compound, space group, system, functional, remark, result
LaNi2Ge2, I4/mmm, on the lattice of LaNi2P2, DFT-PBE, -, "electronic density of states near the Fermi level (within about 0.2 eV) 0.795 states/eV per atom; direction-averaged Drude plasma frequency 4.682 eV; intraband plasma energy for polarisation parallel to the basal plane 4.162 eV; ħω_p,c 5.579 eV; direction-averaged ρλ 10.62 10⁻¹⁶ Ω m²; ρλ perpendicular to the c-axis 11.88 10⁻¹⁶ Ω m²"
AsAu4In, "F-43m, #216", -, DFT-PBEsol, doubtful, electronic density of states near the Fermi level (within about 0.2 eV) 0.358 states/eV per atom
Ge5SnV4, "Imm2, #44", with the lattice vectors of SnSi4Ge5, DFT (LDA), -, electronic density of states near the Fermi level (within about 0.2 eV) 0.919 states/eV per atom; maximum local spin moment 0.000 μ_B
CNZr2, "C2/m, #12", ε_biax = +3.6% in the (001) plane, PW91, -, electronic density of states near the Fermi level (within about 0.2 eV) 0.281 states/eV per atom